DFT results

| compound | system | method | remark | result |
|---|---|---|---|---|
| breaking of the Si-N bond in a cluster model of SiBN, SiF₃-NHBH₂, on reaction with OH⁻ in the aqueous phase | 3 additional explicit water molecules, 1 M etchant, associative mechanism | B3LYP-D4/C-PCM | this method missed its lab check; ωB97M-V's Si-N barriers are far below those from measured etch rates | Gibbs free energy increase at 25 °C between the two points that define the ωB97M-V barrier 97.5 kJ/mol |
| interfacial diffusion of Ru along the Ti-terminated Cu(111)–TiN(111) coincidence boundary | commensurate 4:3 interface supercell, rotated 30°, TiN strained -2.4%/-2.4% | r2SCAN | this method missed its lab check; an idealized interface | energy of substitutional Ru relative to the lowest-energy Ru configuration there 0.00 eV; energy of the Ru_Cu–V_Cu pair relative to the most stable Ru state there 0.95 eV |
| otherwise H-saturated Ge(001)(2×1) | reaction SiH2CH3* + H* → SiH2* + CH4(g) (elimination from an adsorbed fragment; the group's CH3 leaves with the other site's H) at the two atoms of one dimer (Ge-SiH2CH3 and Ge-H), 2.56 nm² surface cell | r²SCAN+rVV10 | - | ZPE(TS) − ZPE(initial state of the path) -0.07 eV |
| polar orthorhombic (Pca21) Hf0.5Zr0.5O2 with Ce on 12.5% of the cation sites | (001) film at -2% biaxial strain, one quasi-random Hf14Zr14Ce4O64 cell, uniform polarization reversal with the polar and spacer layers swapping roles | r2SCAN | not checked against measurements | ΔE_sw (switching barrier) 40.9 meV per formula unit; reaction energy of polarization switching, E_final − E_initial, without dopant rearrangement 6.7 meV per formula unit; c-axis spontaneous polarization, half the polarization change on switching 52.0 μC/cm2 |